Computed values

With RPBE//rev-vdW-DF2, we obtain for CH3C(C)CH2(ads) → CH3C(C)CH(ads) + H(ads) on the Ru(10-11) surface a barrier height from the adsorbed reactant to the transition state of 0.30 eV.
Calculations on the reaction CH3NH* → CH2NH* + H* on Si-terminated hexagonal MoSi2(10-11) with rev-vdW-DF2 (remark: this method missed its lab check) yield a barrier height from the adsorbed reactant to the transition state of 1.38 eV.
Calculations on PH2(ads) → PH(ads) + H(ads) on the Co(0001) surface with rev-vdW-DF2 (remark: this method missed its lab check; the saddle is mainly another motion than the bond's breaking) yield a barrier height from the adsorbed reactant to the transition state of 0.15 eV.
Calculations on Mo(CH3C(CH2)(CH3)N)* → Mo* + CH3C(CH2)(CH3)N* on Mo(110) with optB88-vdW//rev-vdW-DF2 (remark: the same calculation in rev-vdW-DF2 missed its lab check; an earlier saddle may be higher) yield a barrier height from the adsorbed reactant to the transition state of 0.25 eV.
Calculations on the reaction Al(CH3)2(Cp)* → Al(CH3)2* + (Cp)* on Al/Co-terminated CoAl(110) with optB88-vdW//rev-vdW-DF2 (remark: the same calculation in rev-vdW-DF2 missed its lab check; a lower path, on which other bonds change too, may exist; further bonds break past the saddle) yield a barrier height from the adsorbed reactant to the transition state of 0.18 eV and an ETS relative to the gas-phase reactant of -1.37 eV.
Calculations on the splitting of surface-bound TiCl4 into surface-bound TiCl3 and one chlorine adatom on the silicon/titanium-terminated (131) face of C54 TiSi2 (a-axis shortest, c-axis longest) with r2SCAN+rVV10//rev-vdW-DF2 (remark: the same calculation in rev-vdW-DF2 missed its lab check; the saddle has no imaginary mode on a rigid slab; it probably has a faster way to split) yield a barrier height from the adsorbed reactant to the transition state of 0.19 eV and an ETS relative to the gas-phase reactant of -3.31 eV.
With r2SCAN+rVV10//rev-vdW-DF2, we obtain for the reaction Rh(acac)(CO)2* → Rh(acac)(CO)* + CO* on Rh(111) precovered with 1.3 acac per nm² (1.57 nm² cell, acac: acetylacetonate) (remark: the same calculation in rev-vdW-DF2 missed its lab check on clean surfaces' barriers; the slab's lower magnetic state isn't used) a barrier height from the adsorbed reactant to the transition state of 0.54 eV, an ETS relative to the gas-phase reactant of -3.34 eV and an ETS(covered) − ETS(clean), both relative to the gas phase of 0.37 eV.
Calculations on the loss of fluorine from Al(CH3CH(CH2)CH3)3F* to form Al(CH3CH(CH2)CH3)3* and F* on aluminum-terminated Al3Ti(110) with r2SCAN+rVV10//rev-vdW-DF2 (remark: the same calculation in rev-vdW-DF2 missed its lab check; only an estimate, as no saddle converged) yield a barrier height from the adsorbed reactant to the transition state of 0.91 eV.
Calculations on dissociation of adsorbed C2H2 into 2 adsorbed CH on the Al-terminated Al3Ta(110) surface with RPBE//rev-vdW-DF2 yield a barrier height from the adsorbed reactant to the transition state of 0.97 eV and an ETS relative to the gas-phase reactant of -0.20 eV.
With optB88-vdW//rev-vdW-DF2, we obtain for the decomposition of adsorbed Al(Me-amd)I2 into adsorbed Al(Me-amd)I and one iodine adatom on the Al/Ni-terminated (110) surface of NiAl (Me-amd: N,N'-dimethylacetamidinate) (remark: the same calculation in rev-vdW-DF2 missed its lab check; an earlier saddle may be higher) a barrier height from the adsorbed reactant to the transition state of 0.12 eV and an ETS relative to the gas-phase reactant of -1.71 eV.
Calculations on the reaction CN* → C* + N* on Al-terminated γ-TiAl(110) with rev-vdW-DF2 (remark: this method missed its lab check) yield a barrier height from the adsorbed reactant to the transition state of 0.84 eV.
Calculations on HCHO* → HCO* + H* on Co/Si-terminated CoSi2(110) with optB88-vdW//rev-vdW-DF2 (remark: the same calculation in rev-vdW-DF2 missed its lab check) yield a barrier height from the adsorbed reactant to the transition state of 0.96 eV and an ETS relative to the gas-phase reactant of -1.06 eV.
Calculations on dissociation of adsorbed CH2CH into adsorbed C2H2 and an adsorbed H atom on Ni-terminated δ-Ni2Si(100) (axes b < a < c) with optB88-vdW//rev-vdW-DF2 (remark: the same calculation in rev-vdW-DF2 missed its lab check) yield a barrier height from the adsorbed reactant to the transition state of 1.14 eV.
With r2SCAN+rVV10//rev-vdW-DF2, we obtain for BHF(ads) → BH(ads) + F(ads) on the W(110) surface (remark: the same calculation in rev-vdW-DF2 missed its lab check) a barrier height from the adsorbed reactant to the transition state of 1.11 eV.
With RPBE//rev-vdW-DF2, we obtain for CHC(ads) → C2(ads) + H(ads) on the Ir(211) surface a barrier height from the adsorbed reactant to the transition state of 1.14 eV.
With RPBE//rev-vdW-DF2, we obtain for the reaction SiI* → I* + Si* on Ni/Si-terminated NiSi(010) (axes b < a < c) (remark: the saddle is mainly another motion than the bond's breaking) a barrier height from the adsorbed reactant to the transition state of 0.42 eV.